DFT results

| formula | system | theory | remark | ΔBE (Si 2p, same atom, with defect minus without) [eV] |
|---|---|---|---|---|
| m-HfO2(001)/a-SiO2 heterostructure | Si atom (bonded to 4 O at 1.56 to 1.79 Å; 3.5 Å from the defect's centre; 2.9 Å into the amorphous SiO2 from the interface) at an O vacancy (charge +2; 3.4 Å into the amorphous SiO2 from the interface) in a stack | HSE06 ΔSCF | atoms' shifts narrowly missed their lab check; one small model of the interface; atoms move off their sites; the frozen core made Si's shifts 12% too large in test molecules | 1.10 |
| Si3N4 on Si(001) | Si atom (bonded to 1 H at 1.48 Å, 1 N at 1.80 Å and 2 Si at 2.41 to 2.47 Å; bonded to the added H; 0.5 Å into the Si from the interface) at interstitial H (charge -1; 1.0 Å into the Si from the interface) in a stack | r2SCAN ΔSCF on HSE06 geometries | atoms' shifts narrowly missed their lab check; one small model of the interface; the frozen core made Si's shifts 12% too large in test molecules | -0.21 |